At the GGA-PBEsol level, Ir1 Sn1 Zr1 (P-62c) (r2SCAN structure) shows a specific Sharvin conductance, (0001) plane of 0.339 ×10¹⁵ S/m², a specific Sharvin conductance, (10-10) plane of 0.124 ×10¹⁵ S/m², a specific Sharvin conductance, (11-20) plane of 0.126 ×10¹⁵ S/m² and a specific Sharvin conductance, (10-11) plane of 0.232 ×10¹⁵ S/m². At the GGA-PBEsol level, Ir3 V1 (Pm-3m) (r2SCAN structure) shows a specific Sharvin conductance, (001) plane of 0.740 ×10¹⁵ S/m², a specific Sharvin conductance, (110) plane of 0.714 ×10¹⁵ S/m² and a specific Sharvin conductance, (111) plane of 0.729 ×10¹⁵ S/m². At the GGA-PBEsol level, MnP-type PdGe (Pnma) (r2SCAN structure, axes b < a < c) shows a specific Sharvin conductance, (111) plane of 0.515 ×10¹⁵ S/m². According to TASK, η2-CuAl (remark: not checked against measurements) has a specific Sharvin conductance, (001) plane of 0.613 ×10¹⁵ S/m², a specific Sharvin conductance, (100) plane of 0.540 ×10¹⁵ S/m², a specific Sharvin conductance, (010) plane of 0.617 ×10¹⁵ S/m², a specific Sharvin conductance, (110) plane of 0.615 ×10¹⁵ S/m², a specific Sharvin conductance, (101) plane of 0.578 ×10¹⁵ S/m² and a specific Sharvin conductance, (011) plane of 0.647 ×10¹⁵ S/m². At the HSE level, NbNi3 (Pmmn) (r2SCAN structure, axes a < c < b) shows a specific Sharvin conductance, (111) plane of 0.531 ×10¹⁵ S/m². According to r²SCAN, TiNiGe (Pnma) (r2SCAN structure, axes b < a < c) has a specific Sharvin conductance, (111) plane of 0.0706 ×10¹⁵ S/m². According to r2SCAN with spin–orbit coupling, Ir1 Li1 (P-6m2) (r2SCAN structure) has a specific Sharvin conductance, (0001) plane of 0.0983 ×10¹⁵ S/m², a specific Sharvin conductance, (10-10) plane of 0.934 ×10¹⁵ S/m², a specific Sharvin conductance, (11-20) plane of 0.952 ×10¹⁵ S/m² and a specific Sharvin conductance, (10-11) plane of 0.828 ×10¹⁵ S/m². At the r2SCAN with spin–orbit coupling level, LiSr2Ge3 (Fddd) (r2SCAN structure, axes a < b < c) (remark: its Fermi surface is small, so slight doping could change this greatly) shows a specific Sharvin conductance, (001) plane of 0.0337 ×10¹⁵ S/m², a specific Sharvin conductance, (100) plane of 0.0368 ×10¹⁵ S/m², a specific Sharvin conductance, (010) plane of 0.0555 ×10¹⁵ S/m², a specific Sharvin conductance, (110) plane of 0.0440 ×10¹⁵ S/m², a specific Sharvin conductance, (101) plane of 0.0367 ×10¹⁵ S/m² and a specific Sharvin conductance, (011) plane of 0.0487 ×10¹⁵ S/m².